Computed values

When the reaction MoCl2* + H* → MoCl* + HCl* on Mo/Si-terminated tetragonal MoSi2(110) is calculated with rev-vdW-DF2, the d(Mo–Cl) at the transition state for the bond being cleaved is 4.06 Å, the r(Cl···H) of the newly forming bond in the transition structure is 1.43 Å, the absolute value of the transition-state imaginary frequency, frozen slab is 115 1/cm, the total net Bader charge of the adsorbed species in the TS geometry is -0.33 e and the ZPE difference between transition state and initial state is -0.03 eV.